Calculations on substitutional Cu (Ir site) at the 1/2⟨110⟩ dislocation of edge character in Ir (Fm-3m) (Burgers vector 1/2⟨110⟩, line along ⟨112⟩, glide plane (111), one defect per 9.4 Å of line) with DFT-PBEsol (remark: the same calculation in r2SCAN missed its lab check in other metals) yield a defect–dislocation binding energy, positive for attraction of 0.59 eV.
Calculations on nickel on the ruthenium site at the prism-plane a-type edge dislocation in Ru (P6_3/mmc) (Burgers vector 1/3⟨11-20⟩, line along [0001], glide plane (1-100), one defect per 8.5 Å of line) with r²SCAN on PBEsol geometries (remark: this method missed its lab check in other metals) yield a defect–dislocation binding energy, positive for attraction of 0.67 eV.